Relaxed structures from a DFT study of the reaction Si-H* + SiH(NMe2)3 → Si-SiH(NMe2)2* + HNMe2 (ligand exchange on a hydrogen-ended surface) on Si(111), with one H on each top Si atom

They can include metastable forms, forms that only their symmetry keeps from distorting, and reference structures, such as a clean host or a free molecule. Many lattices were held, and may come from another functional. Learned potentials proposed many of the starting structures, and made any amorphous part.

A slab (6 C, 37 H, 3 N and 55 Si atoms), relaxed in r2SCAN+rVV10 with the first 27 atoms held:
101
Lattice="11.531 0 0 -5.7655 9.9861 0 0 0 30" pbc="T T F"
H 1.922 1.11 6
H 5.766 1.11 6
H 9.609 1.11 6
H 0 4.438 6
H 3.844 4.438 6
H 7.687 4.438 6
H -1.922 7.767 6
H 1.922 7.767 6
H 5.766 7.767 6
Si 1.922 1.11 7.496
Si 5.766 1.11 7.496
Si 9.609 1.11 7.496
Si 0 4.438 7.496
Si 3.844 4.438 7.496
Si 7.687 4.438 7.496
Si -1.922 7.767 7.496
Si 1.922 7.767 7.496
Si 5.766 7.767 7.496
Si 0 0 8.28
Si 3.844 0 8.28
Si 7.687 0 8.28
Si -1.922 3.329 8.28
Si 1.922 3.329 8.28
Si 5.766 3.329 8.28
Si -3.844 6.658 8.28
Si 0 6.658 8.28
Si 3.844 6.658 8.28
Si 0 0.002 10.627
Si 3.846 0.001 10.625
Si 7.683 0.002 10.625
Si 1.922 3.329 10.629
Si 5.767 3.335 10.631
Si 9.607 3.327 10.629
Si -3.843 6.657 10.629
Si 0.005 6.653 10.627
Si 3.847 6.656 10.631
Si 0.001 2.22 11.416
Si 3.846 2.219 11.409
Si 7.685 2.218 11.419
Si -1.918 5.547 11.411
Si 1.927 5.546 11.423
Si 5.769 5.552 11.432
Si -3.84 8.879 11.407
Si 0 8.871 11.408
Si 3.839 8.879 11.402
Si 3.837 8.884 13.747
Si 0.001 2.219 13.769
Si 3.848 2.219 13.757
Si 7.682 2.218 13.772
Si -1.916 5.546 13.759
Si 1.933 5.543 13.778
Si 5.774 5.557 13.791
Si -3.839 8.883 13.755
Si -0.002 8.865 13.756
Si 1.928 1.112 14.523
Si 5.76 1.094 14.517
Si 9.607 1.11 14.526
Si 0.004 4.438 14.531
Si 3.857 4.429 14.538
Si 7.701 4.437 14.531
Si -1.925 7.763 14.525
Si 1.926 7.767 14.525
Si 5.761 7.794 14.511
H 1.934 1.107 16.02
H 5.733 1.059 16.01
H 9.61 1.096 16.023
H -0.004 4.438 16.028
H 3.867 4.389 16.032
H 7.743 4.432 16.022
H -1.925 7.765 16.022
H 1.927 7.784 16.021
H 5.749 7.868 16.001
H 7.33 2.423 17.269
H 6.597 6.272 17.306
H 4.268 6.772 17.507
H 5.719 2.93 17.812
H 2.967 5.629 17.872
C 6.75 2.776 18.137
H 9.29 3.596 18.053
C 3.845 6.139 18.293
H -4.129 8.172 18.367
Si 6.508 5.517 18.58
N 7.308 4.001 18.673
N 4.828 5.179 18.754
H 6.763 1.968 18.884
C 8.724 3.875 18.957
H 3.488 6.795 19.104
H -2.408 4.818 19.333
H 3.483 3.675 19.365
C -4.006 7.962 19.433
H 8.905 3.094 19.71
N 7.289 6.559 19.7
H -2.983 8.249 19.717
C 4.301 4.291 19.77
H -4.697 8.613 19.992
H 5.081 3.62 20.136
H 3.897 4.846 20.632
C 7.446 6.205 21.095
H 7.273 5.135 21.237
H -3.068 6.432 21.45
H 6.743 6.754 21.743

A slab (6 C, 37 H, 3 N and 55 Si atoms), relaxed in r2SCAN+rVV10 with the first 27 atoms held:
101
Lattice="11.531 0 0 -5.7655 9.9861 0 0 0 30" pbc="T T F"
H 1.922 1.11 6
H 5.766 1.11 6
H 9.609 1.11 6
H 0 4.438 6
H 3.844 4.438 6
H 7.687 4.438 6
H -1.922 7.767 6
H 1.922 7.767 6
H 5.766 7.767 6
Si 1.922 1.11 7.496
Si 5.766 1.11 7.496
Si 9.609 1.11 7.496
Si 0 4.438 7.496
Si 3.844 4.438 7.496
Si 7.687 4.438 7.496
Si -1.922 7.767 7.496
Si 1.922 7.767 7.496
Si 5.766 7.767 7.496
Si 0 0 8.28
Si 3.844 0 8.28
Si 7.687 0 8.28
Si -1.922 3.329 8.28
Si 1.922 3.329 8.28
Si 5.766 3.329 8.28
Si -3.844 6.658 8.28
Si 0 6.658 8.28
Si 3.844 6.658 8.28
Si 3.837 0.002 10.629
Si 7.689 0.018 10.617
Si 1.923 3.325 10.627
Si 5.77 3.337 10.633
Si 9.601 3.332 10.631
Si -0.006 6.651 10.621
Si 3.857 6.652 10.628
Si 7.685 6.655 10.635
Si -5.763 9.984 10.627
Si -0.004 2.218 11.405
Si 3.848 2.222 11.416
Si 7.684 2.226 11.437
Si -1.925 5.548 11.428
Si 1.925 5.551 11.39
Si -3.845 8.873 11.43
Si 0.008 8.878 11.367
Si 3.837 8.878 11.385
Si 5.774 5.548 11.453
Si 1.933 5.551 13.734
Si 0.009 8.88 13.697
Si 3.836 8.882 13.725
Si -0.007 2.209 13.756
Si 3.85 2.221 13.77
Si 7.682 2.295 13.794
Si -1.994 5.513 13.783
Si 5.835 5.518 13.816
Si -3.851 8.873 13.794
Si 1.923 1.116 14.524
Si 5.783 1.095 14.492
Si 9.585 1.11 14.498
Si -0.003 4.445 14.463
Si 3.856 4.452 14.506
Si -1.89 7.765 14.478
Si 1.918 7.771 14.484
Si 5.731 7.765 14.519
Si 7.692 4.431 14.803
H 5.751 0.996 15.987
H 1.915 1.134 16.025
H 9.619 1.071 16
H 0.053 4.418 15.971
H 3.78 4.459 16.002
H -1.772 7.848 15.97
H 1.903 7.778 15.985
H 5.619 7.849 16.012
H -3.852 6.697 16.218
H -1.855 4.951 16.561
H 6.888 2.939 16.96
H 5.165 3.136 17.245
H -3.783 8.569 17.229
H 8.895 2.966 17.401
Si 7.589 5.764 17.359
N -2.162 5.013 17.542
C 6.158 3.309 17.679
H -1.26 6.9 17.86
N 6.362 4.718 17.953
H -1.053 3.312 18.131
C 9.434 3.629 18.074
H -0.188 5.495 18.104
H 4.296 5.015 18.203
C -1.195 5.889 18.258
C -3.753 8.393 18.306
H 6.229 2.713 18.602
N -3.886 6.981 18.598
C 5.237 5.248 18.718
H -2.803 8.803 18.689
H 5.311 6.329 18.823
H -4.568 8.972 18.765
H 8.979 3.606 19.065
H -1.437 5.895 19.319
H 5.191 4.798 19.722
C 7.635 6.714 20.017
H 7.568 5.64 20.21
H -2.986 7.098 20.508
H 6.78 7.195 20.519

A slab (6 C, 37 H, 3 N and 55 Si atoms), relaxed in r2SCAN+rVV10 with the first 27 atoms held:
101
Lattice="11.531 0 0 -5.7655 9.9861 0 0 0 30" pbc="T T F"
H 1.922 1.11 6
H 5.766 1.11 6
H 9.609 1.11 6
H 0 4.438 6
H 3.844 4.438 6
H 7.687 4.438 6
H -1.922 7.767 6
H 1.922 7.767 6
H 5.766 7.767 6
Si 1.922 1.11 7.496
Si 5.766 1.11 7.496
Si 9.609 1.11 7.496
Si 0 4.438 7.496
Si 3.844 4.438 7.496
Si 7.687 4.438 7.496
Si -1.922 7.767 7.496
Si 1.922 7.767 7.496
Si 5.766 7.767 7.496
Si 0 0 8.28
Si 3.844 0 8.28
Si 7.687 0 8.28
Si -1.922 3.329 8.28
Si 1.922 3.329 8.28
Si 5.766 3.329 8.28
Si -3.844 6.658 8.28
Si 0 6.658 8.28
Si 3.844 6.658 8.28
Si 7.688 0.014 10.628
Si -1.924 3.332 10.633
Si 1.923 3.325 10.623
Si 5.769 3.332 10.633
Si -0.003 6.652 10.623
Si 3.848 6.652 10.623
Si 7.688 6.655 10.631
Si -5.762 9.985 10.626
Si -1.924 9.984 10.627
Si 0.001 2.219 11.409
Si 3.845 2.218 11.409
Si 7.688 2.23 11.445
Si -1.922 5.548 11.427
Si 1.922 5.544 11.395
Si 5.767 5.549 11.427
Si -3.843 8.873 11.42
Si 0.006 8.873 11.39
Si 3.84 8.874 11.389
Si 1.923 5.531 13.737
Si 0.005 8.863 13.73
Si 3.843 8.864 13.728
Si 0.007 2.218 13.758
Si 3.841 2.217 13.758
Si 7.69 2.231 13.814
Si -1.939 5.531 13.782
Si 5.785 5.531 13.782
Si -3.842 8.868 13.775
Si 1.924 1.104 14.524
Si 5.758 1.088 14.5
Si 9.624 1.088 14.499
Si 0.002 4.437 14.52
Si 3.844 4.437 14.517
Si 1.925 7.749 14.49
Si -1.906 7.762 14.518
Si 5.754 7.763 14.515
Si 7.689 4.438 14.637
H 5.716 1.036 15.991
H 9.67 1.036 15.989
H 1.924 1.115 16.022
H 0.052 4.438 16.014
H 3.79 4.437 16.009
H 1.927 7.733 15.987
H -1.848 7.815 16.01
H 5.696 7.819 16.007
Si 7.681 5.06 16.921
H 7.689 6.543 16.883
H 1.954 9.91 16.853
H 6.497 2.567 17.442
H 8.841 2.554 17.411
H -1.001 3.021 17.683
H 4.804 3.05 17.656
N -2.38 4.62 17.691
N 6.195 4.64 17.674
H -0.131 9.745 17.925
H 4.045 9.757 17.922
N 1.956 9.932 17.87
C 9.489 3.238 17.965
C 5.838 3.265 17.965
H 4.309 5.492 18.069
H 5.673 6.622 18.133
H 0.72 8.194 18.132
H 3.203 8.199 18.119
H -0.504 5.437 18.182
H -1.851 6.587 18.204
C -1.566 5.559 18.438
C 5.362 5.602 18.369
C 0.755 9.275 18.359
C 3.162 9.278 18.354
H 5.92 3.045 19.04
H 9.372 2.997 19.033
H 0.701 9.388 19.446
H 3.216 9.385 19.442
H -1.665 5.41 19.525
H 5.411 5.468 19.46

A slab (6 C, 37 H, 3 N and 55 Si atoms), relaxed in r2SCAN+rVV10 with the first 27 atoms held:
101
Lattice="11.531 0 0 -5.7655 9.9861 0 0 0 30" pbc="T T F"
H 1.922 1.11 6
H 5.766 1.11 6
H 9.609 1.11 6
H 0 4.438 6
H 3.844 4.438 6
H 7.687 4.438 6
H -1.922 7.767 6
H 1.922 7.767 6
H 5.766 7.767 6
Si 1.922 1.11 7.496
Si 5.766 1.11 7.496
Si 9.609 1.11 7.496
Si 0 4.438 7.496
Si 3.844 4.438 7.496
Si 7.687 4.438 7.496
Si -1.922 7.767 7.496
Si 1.922 7.767 7.496
Si 5.766 7.767 7.496
Si 0 0 8.28
Si 3.844 0 8.28
Si 7.687 0 8.28
Si -1.922 3.329 8.28
Si 1.922 3.329 8.28
Si 5.766 3.329 8.28
Si -3.844 6.658 8.28
Si 0 6.658 8.28
Si 3.844 6.658 8.28
Si 7.688 0.015 10.628
Si 1.922 3.325 10.622
Si 5.768 3.333 10.633
Si 9.606 3.332 10.633
Si -0.004 6.651 10.622
Si 3.848 6.653 10.623
Si 7.687 6.655 10.632
Si -5.763 9.985 10.627
Si -1.925 9.985 10.627
Si 0.001 2.219 11.408
Si 3.844 2.219 11.409
Si 7.687 2.231 11.446
Si -1.923 5.548 11.427
Si 1.922 5.545 11.395
Si 5.767 5.549 11.428
Si -3.844 8.873 11.421
Si 0.005 8.872 11.386
Si 3.84 8.874 11.391
Si 1.922 5.531 13.737
Si 0.003 8.861 13.724
Si 3.843 8.864 13.731
Si 0.007 2.219 13.757
Si 3.839 2.219 13.757
Si 7.688 2.232 13.815
Si -1.939 5.531 13.782
Si 5.784 5.531 13.783
Si -3.843 8.868 13.776
Si 1.923 1.105 14.524
Si 5.755 1.086 14.492
Si 9.623 1.091 14.498
Si 0.002 4.437 14.52
Si 3.843 4.439 14.52
Si 1.923 7.75 14.489
Si -1.906 7.762 14.516
Si 5.752 7.763 14.519
Si 7.689 4.44 14.64
H 5.705 1.023 15.981
H 9.67 1.044 15.988
H 1.923 1.117 16.022
H 0.05 4.437 16.013
H 3.788 4.444 16.013
H 1.92 7.734 15.986
H -1.846 7.815 16.009
H 5.696 7.813 16.012
H 1.923 9.924 16.818
Si 7.687 5.06 16.924
H 7.694 6.543 16.896
H 6.475 2.569 17.316
H 8.827 2.555 17.443
H 4.794 3.049 17.62
H -1.006 3.016 17.672
N -2.379 4.622 17.705
N 6.197 4.627 17.661
N 1.924 9.978 17.833
C 5.841 3.242 17.898
H -0.165 9.801 17.896
H 4.012 9.801 17.895
C 9.491 3.239 17.977
H 0.681 8.253 18.143
H 3.167 8.252 18.142
H -0.495 5.443 18.167
H 4.338 5.457 18.193
H -1.845 6.589 18.209
H 5.703 6.586 18.237
C 0.721 9.34 18.341
C 3.127 9.339 18.34
C -1.554 5.562 18.438
C 5.404 5.556 18.444
H 5.965 2.966 18.957
H 9.4 3.006 19.049
H 0.668 9.482 19.425
H 3.18 9.482 19.424
H -1.637 5.412 19.526
H 5.509 5.374 19.525

A slab (6 C, 37 H, 3 N and 55 Si atoms), relaxed in r2SCAN+rVV10 with the first 27 atoms held:
101
Lattice="11.531 0 0 -5.7655 9.9861 0 0 0 30" pbc="T T F"
H 1.922 1.11 6
H 5.765 1.11 6
H 9.609 1.11 6
H 0 4.438 6
H 3.844 4.438 6
H 7.687 4.438 6
H -1.922 7.767 6
H 1.922 7.767 6
H 5.766 7.767 6
Si 1.922 1.11 7.496
Si 5.765 1.11 7.496
Si 9.609 1.11 7.496
Si 0 4.438 7.496
Si 3.844 4.438 7.496
Si 7.687 4.438 7.496
Si -1.922 7.767 7.496
Si 1.922 7.767 7.496
Si 5.766 7.767 7.496
Si 0 0 8.28
Si 3.844 0 8.28
Si 7.687 0 8.28
Si -1.922 3.329 8.28
Si 1.922 3.329 8.28
Si 5.766 3.329 8.28
Si -3.844 6.657 8.28
Si 0 6.657 8.28
Si 3.844 6.657 8.28
Si 3.844 0.007 10.629
Si 7.685 0.006 10.628
Si 1.927 3.327 10.628
Si 5.765 3.328 10.639
Si 9.603 3.325 10.629
Si -0.001 6.658 10.618
Si 3.849 6.653 10.628
Si 7.683 6.653 10.627
Si 5.765 9.985 10.623
Si 0.001 2.22 11.399
Si 3.845 2.222 11.439
Si 7.684 2.219 11.439
Si -1.919 5.547 11.399
Si 1.919 5.55 11.398
Si 5.767 5.545 11.438
Si -3.842 8.874 11.399
Si -0.001 8.874 11.4
Si 3.841 8.875 11.4
Si 0.001 2.221 13.743
Si -1.918 5.547 13.743
Si 1.918 5.552 13.74
Si -3.842 8.873 13.742
Si -0.003 8.873 13.742
Si 3.84 8.875 13.743
Si 3.843 2.223 13.802
Si 7.684 2.217 13.802
Si 5.768 5.545 13.801
Si 1.909 1.098 14.512
Si 5.761 1.085 14.544
Si 9.625 1.101 14.513
Si 0.003 4.438 14.508
Si 7.711 4.446 14.544
Si 3.823 4.455 14.541
Si -1.922 7.764 14.508
Si 1.919 7.768 14.507
Si 5.764 7.782 14.512
H 5.747 0.987 16.034
H 1.851 1.055 16.005
H 9.689 1.073 16.005
H 0.005 4.437 16.005
H 3.743 4.522 16.03
H 7.806 4.486 16.033
H -1.921 7.767 16.005
H 1.921 7.766 16.004
H 5.758 7.851 16.004
H 5.763 3.35 16.723
H 3.585 2.038 17.264
H 8.024 2.134 17.321
H 5.731 5.889 17.303
H 7.683 0.441 17.716
H 2.283 3.141 17.74
H 7.333 6.462 17.797
C 7.746 1.458 18.135
C 3.146 2.569 18.115
Si 5.764 3.334 18.212
C 6.408 5.988 18.158
N 6.489 1.871 18.716
N 4.134 3.432 18.721
N 6.668 4.688 18.734
H 2.763 1.81 18.817
H 8.568 1.466 18.868
H 5.937 6.679 18.876
H 0.096 9.968 19.407
H 2.807 4.864 19.512
H 8.575 5.105 19.529
C 6.003 1.011 19.769
C 3.646 4.224 19.824
C 7.601 4.696 19.836
H 5.043 1.378 20.138
H 7.758 3.677 20.198
H 4.443 4.867 20.204
H 6.702 0.967 20.619
H 3.287 3.597 20.656
H 7.24 5.307 20.679

A slab (6 C, 37 H, 3 N and 55 Si atoms), relaxed in r2SCAN+rVV10 with the first 27 atoms held:
101
Lattice="11.531 0 0 -5.7655 9.9861 0 0 0 30" pbc="T T F"
H 1.922 1.11 6
H 5.765 1.11 6
H 9.609 1.11 6
H 0 4.438 6
H 3.844 4.438 6
H 7.687 4.438 6
H -1.922 7.767 6
H 1.922 7.767 6
H 5.766 7.767 6
Si 1.922 1.11 7.496
Si 5.765 1.11 7.496
Si 9.609 1.11 7.496
Si 0 4.438 7.496
Si 3.844 4.438 7.496
Si 7.687 4.438 7.496
Si -1.922 7.767 7.496
Si 1.922 7.767 7.496
Si 5.766 7.767 7.496
Si 0 0 8.28
Si 3.844 0 8.28
Si 7.687 0 8.28
Si -1.922 3.329 8.28
Si 1.922 3.329 8.28
Si 5.766 3.329 8.28
Si -3.844 6.657 8.28
Si 0 6.657 8.28
Si 3.844 6.657 8.28
Si 3.844 0.006 10.629
Si 7.684 0.005 10.628
Si 11.53 -0.001 10.624
Si 1.926 3.326 10.628
Si 5.766 3.329 10.638
Si 9.603 3.325 10.629
Si 0 6.656 10.618
Si 3.849 6.653 10.629
Si 7.685 6.654 10.628
Si 0.001 2.22 11.402
Si 3.846 2.221 11.436
Si 7.684 2.219 11.44
Si -1.919 5.547 11.4
Si 1.921 5.548 11.4
Si 5.769 5.546 11.436
Si -3.842 8.875 11.403
Si -0.001 8.872 11.399
Si 3.84 8.875 11.399
Si 0.003 2.219 13.748
Si -1.916 5.546 13.743
Si 1.921 5.55 13.743
Si -3.842 8.875 13.748
Si -0.004 8.871 13.741
Si 3.838 8.876 13.742
Si 3.845 2.224 13.797
Si 7.683 2.217 13.804
Si 5.771 5.548 13.798
Si 1.914 1.102 14.517
Si 5.759 1.083 14.542
Si 9.624 1.101 14.515
Si 0.004 4.437 14.51
Si 7.71 4.447 14.545
Si 3.83 4.456 14.541
Si -1.921 7.761 14.509
Si 1.918 7.767 14.508
Si 5.761 7.784 14.512
H 5.736 0.983 16.03
H 1.871 1.07 16.011
H 9.683 1.072 16.008
H 0.005 4.437 16.007
H 3.763 4.52 16.03
H 7.797 4.488 16.036
H -1.919 7.757 16.005
H 1.92 7.765 16.005
H 5.745 7.848 16.003
H 5.768 3.285 16.759
H 7.867 1.942 17.212
H 3.552 2.188 17.328
H 7.112 6.467 17.524
H 5.395 6.044 17.671
H 2.287 3.316 17.843
H 7.6 0.355 17.952
C 7.698 1.43 18.165
C 3.153 2.732 18.189
Si 5.796 3.404 18.244
C 6.343 6.088 18.217
N 6.685 4.783 18.737
H 8.604 1.566 18.778
N 6.512 1.954 18.803
N 4.175 3.585 18.756
H -2.743 5.039 18.78
H 2.787 1.986 18.913
H 6.231 6.83 19.023
C 7.95 4.748 19.435
H 2.905 5.038 19.601
H 8.145 3.742 19.812
H 6.047 0.239 19.927
C 3.729 4.367 19.887
C 6.181 1.322 20.059
H 4.552 4.976 20.267
H 7.947 5.438 20.291
H 5.248 1.735 20.451
H 3.362 3.731 20.708
H 6.965 1.465 20.821

A slab (6 C, 37 H, 3 N and 55 Si atoms), relaxed in r2SCAN+rVV10 with the first 27 atoms held:
101
Lattice="11.531 0 0 -5.7655 9.9861 0 0 0 30" pbc="T T F"
H 1.922 1.11 6
H 5.765 1.11 6
H 9.609 1.11 6
H 0 4.438 6
H 3.844 4.438 6
H 7.687 4.438 6
H -1.922 7.767 6
H 1.922 7.767 6
H 5.766 7.767 6
Si 1.922 1.11 7.496
Si 5.765 1.11 7.496
Si 9.609 1.11 7.496
Si 0 4.438 7.496
Si 3.844 4.438 7.496
Si 7.687 4.438 7.496
Si -1.922 7.767 7.496
Si 1.922 7.767 7.496
Si 5.766 7.767 7.496
Si 0 0 8.28
Si 3.844 0 8.28
Si 7.687 0 8.28
Si -1.922 3.329 8.28
Si 1.922 3.329 8.28
Si 5.766 3.329 8.28
Si -3.844 6.657 8.28
Si 0 6.657 8.28
Si 3.844 6.657 8.28
Si 0.002 0 10.627
Si 3.844 0 10.629
Si -1.921 3.327 10.628
Si 1.923 3.327 10.629
Si 5.766 3.333 10.63
Si -3.841 6.657 10.631
Si 0.003 6.654 10.628
Si 3.849 6.656 10.626
Si 1.916 9.985 10.622
Si 0.002 2.218 11.415
Si 3.846 2.219 11.415
Si 7.687 2.215 11.406
Si -1.917 5.545 11.415
Si 1.928 5.547 11.411
Si 5.77 5.551 11.425
Si -3.842 8.876 11.417
Si -0.001 8.872 11.414
Si 3.839 8.879 11.396
Si 3.837 8.883 13.738
Si 0.004 2.218 13.767
Si 3.85 2.221 13.766
Si 7.688 2.213 13.752
Si -1.917 5.54 13.766
Si 1.934 5.547 13.76
Si 5.774 5.554 13.781
Si -3.841 8.877 13.77
Si -0.003 8.869 13.765
Si 1.928 1.11 14.528
Si 5.769 1.103 14.521
Si 9.609 1.107 14.517
Si 0.014 4.439 14.521
Si 3.853 4.439 14.533
Si 7.695 4.424 14.52
Si -1.922 7.756 14.532
Si 1.927 7.767 14.517
Si 5.752 7.787 14.512
H 1.928 1.113 16.024
H 5.771 1.104 16.018
H 9.603 1.092 16.013
H 0.038 4.447 16.016
H 3.846 4.435 16.029
H 7.708 4.383 16.01
H -1.91 7.745 16.027
H 1.94 7.771 16.014
H 5.706 7.845 16.002
H 6.735 6.278 17.215
H -1.93 3.609 17.365
H 7.497 2.474 17.631
H -3.934 8.408 17.713
H 4.541 6.526 17.944
H -1.633 5.141 18.209
C -2.094 4.157 18.306
H -2.338 8.751 18.398
Si 7.176 5.774 18.538
C 7.355 2.993 18.593
N 8.023 4.28 18.599
C -3.334 8.343 18.625
H 6.284 3.116 18.758
H 3.634 5.396 18.963
C 4.452 6.131 18.959
H -1.57 3.602 19.099
N -3.239 6.969 19.073
H 7.758 2.338 19.379
N 5.698 5.523 19.375
H -3.794 8.997 19.383
H 4.153 6.959 19.621
H -1.412 7.158 20.11
C -2.447 6.824 20.277
H -2.416 5.778 20.589
C 5.645 4.976 20.714
H 4.879 4.191 20.793
H 6.608 4.532 20.981
H -2.853 7.419 21.111
H 5.404 5.746 21.463

A slab (6 C, 37 H, 3 N and 55 Si atoms), relaxed in r2SCAN+rVV10 with the first 27 atoms held:
101
Lattice="11.531 0 0 -5.7655 9.9861 0 0 0 30" pbc="T T F"
H 1.922 1.11 6
H 5.766 1.11 6
H 9.609 1.11 6
H 0 4.438 6
H 3.844 4.438 6
H 7.687 4.438 6
H -1.922 7.767 6
H 1.922 7.767 6
H 5.766 7.767 6
Si 1.922 1.11 7.496
Si 5.766 1.11 7.496
Si 9.609 1.11 7.496
Si 0 4.438 7.496
Si 3.844 4.438 7.496
Si 7.687 4.438 7.496
Si -1.922 7.767 7.496
Si 1.922 7.767 7.496
Si 5.766 7.767 7.496
Si 0 0 8.28
Si 3.844 0 8.28
Si 7.687 0 8.28
Si -1.922 3.329 8.28
Si 1.922 3.329 8.28
Si 5.766 3.329 8.28
Si -3.844 6.658 8.28
Si 0 6.658 8.28
Si 3.844 6.658 8.28
Si 0 -0.001 10.625
Si 3.844 0.003 10.628
Si 7.687 0.005 10.628
Si 1.926 3.326 10.628
Si 5.764 3.329 10.635
Si 9.604 3.327 10.628
Si 0.001 6.656 10.618
Si 3.848 6.654 10.628
Si 7.684 6.655 10.628
Si 0 2.22 11.404
Si 3.846 2.218 11.433
Si 7.684 2.221 11.43
Si -1.919 5.549 11.4
Si 1.921 5.548 11.402
Si 5.767 5.545 11.432
Si -3.842 8.875 11.408
Si 0.001 8.872 11.399
Si 3.843 8.875 11.404
Si -0.002 2.221 13.749
Si 1.918 5.548 13.747
Si -1.917 5.55 13.743
Si 0 8.867 13.742
Si 3.841 8.875 13.75
Si 3.845 2.214 13.794
Si 7.682 2.221 13.788
Si 5.768 5.546 13.792
Si -3.843 8.875 13.756
Si 1.909 1.104 14.521
Si 5.768 1.082 14.535
Si 9.614 1.105 14.509
Si -0.001 4.438 14.513
Si 3.829 4.445 14.53
Si 7.709 4.447 14.536
Si -1.92 7.765 14.514
Si 1.921 7.764 14.512
Si 5.763 7.776 14.521
H 5.775 0.986 16.024
H 1.865 1.088 16.015
H 9.644 1.087 16.002
H -0.003 4.439 16.009
H 3.762 4.485 16.021
H 7.792 4.491 16.026
H -1.915 7.762 16.011
H 1.919 7.765 16.009
H 5.757 7.818 16.016
H 5.83 3.288 16.838
H 3.778 2.289 17.172
H 5.632 5.561 17.23
H 8.456 0.315 17.81
H 9.697 2.419 17.822
H 3.487 0.785 18.062
H 6.792 6.553 18.13
C 3.734 1.853 18.172
Si 6.255 3.025 18.236
C 6.001 5.794 18.231
H 6.81 0.275 18.471
N 7.715 2.166 18.511
H 8.929 3.877 18.478
C 7.798 0.721 18.592
C 9.018 2.797 18.599
H 2.9 2.33 18.711
H 5.175 6.252 18.798
N 4.997 2.031 18.85
N 6.507 4.6 18.871
H 8.208 0.398 19.562
H 9.493 2.595 19.572
H 4.79 0.412 20.188
C 5.009 1.49 20.192
C 7.005 4.836 20.208
H 7.831 5.563 20.204
H 7.381 3.907 20.644
H 5.991 1.629 20.653
H 4.258 1.976 20.835
H 6.222 5.233 20.873

A slab (4 C, 30 H, 2 N and 55 Si atoms), relaxed in r2SCAN+rVV10 with the first 27 atoms held:
91
Lattice="11.531 0 0 -5.7655 9.9861 0 0 0 30" pbc="T T F"
H 1.922 1.11 6
H 5.765 1.11 6
H 9.609 1.11 6
H 0 4.438 6
H 3.844 4.438 6
H 7.687 4.438 6
H -1.922 7.767 6
H 1.922 7.767 6
H 5.766 7.767 6
Si 1.922 1.11 7.496
Si 5.765 1.11 7.496
Si 9.609 1.11 7.496
Si 0 4.438 7.496
Si 3.844 4.438 7.496
Si 7.687 4.438 7.496
Si -1.922 7.767 7.496
Si 1.922 7.767 7.496
Si 5.766 7.767 7.496
Si 0 0 8.28
Si 3.844 0 8.28
Si 7.687 0 8.28
Si -1.922 3.329 8.28
Si 1.922 3.329 8.28
Si 5.766 3.329 8.28
Si -3.844 6.657 8.28
Si 0 6.657 8.28
Si 3.844 6.657 8.28
Si 0.003 0.002 10.627
Si 3.841 0.001 10.627
Si 7.69 0.002 10.621
Si 1.923 3.325 10.627
Si 5.767 3.328 10.63
Si 9.606 3.329 10.635
Si -0.015 6.647 10.627
Si 3.849 6.657 10.62
Si 7.687 6.653 10.635
Si 0 2.22 11.417
Si 3.847 2.219 11.42
Si 7.687 2.216 11.421
Si 5.765 5.546 11.421
Si 1.922 5.551 11.382
Si -3.843 8.874 11.418
Si 0.004 8.872 11.383
Si 3.846 8.876 11.398
Si -1.933 5.54 11.454
Si 1.932 5.557 13.718
Si 0.016 8.878 13.719
Si 3.853 8.879 13.741
Si 0.003 2.218 13.771
Si 3.851 2.221 13.775
Si 7.692 2.236 13.774
Si -1.931 5.54 13.827
Si 5.784 5.542 13.774
Si -3.841 8.877 13.771
Si 1.927 1.111 14.53
Si 5.777 1.093 14.511
Si 9.608 1.104 14.519
Si 0.033 4.445 14.51
Si 3.837 4.452 14.509
Si -1.897 7.787 14.511
Si 1.93 7.768 14.494
Si 5.764 7.766 14.521
Si 7.677 4.431 14.625
H 5.767 1.013 16.003
H 1.925 1.108 16.027
H 9.618 1.053 16.012
H 0.131 4.461 16.001
H 3.762 4.484 16.001
H 1.919 7.761 15.992
H 5.728 7.799 16.014
H -1.838 7.863 16.002
H 5.803 3.351 16.853
Si 7.089 4.089 16.89
H -1.682 4.23 17.22
H -2.92 6.401 17.255
H -1.274 2.563 17.643
N 8.195 3.015 17.65
N 6.723 5.58 17.661
H -4.159 7.589 17.68
C -1.957 3.394 17.869
C -3.786 6.577 17.899
H 8.368 0.995 18.21
H 5.07 6.756 18.222
H 6.726 1.656 18.281
H 4.797 5.006 18.265
C 7.777 1.888 18.46
C 5.532 5.788 18.462
H -1.775 3.703 18.911
H -3.437 6.567 18.944
H 7.911 2.084 19.535
H 5.758 5.786 19.54
